{"formula": "Hg₂Zn₃SeTe₄", "sg": "Imm2, #44", "case": "-1.5% (001) biaxial strain", "xc": "LDA", "lattice constant a [Å]": 4.240, "lattice constant b [Å]": 4.258, "lattice constant c [Å]": 31.11, "density [g/cm³]": 7.017, "mean distance to the nearest neighbour [Å]": 2.604, "shortest distance from Zn to its first shell of neighbours [Å]": 2.461}
{"formula": "BaPb₃Al₂Bi₂O₁₂", "sg": "I4mm, #107", "xc": "GGA-PBEsol", "remark": "without LO-TO splitting", "top optical phonon [cm⁻¹]": 738}